Computed values

| crystal | symmetry | functional | result |
|---|---|---|---|
| YPdAs | P-6m2 | HSE06 | average DOS within approximately ±0.2 eV of the Fermi level 0.284 states/eV per atom; ⟨vF⟩ 5.330 10⁵ m/s |
| Ti3CuAl2 | P4/mmm | LDA | average DOS within approximately ±0.2 eV of the Fermi level 0.789 states/eV per atom |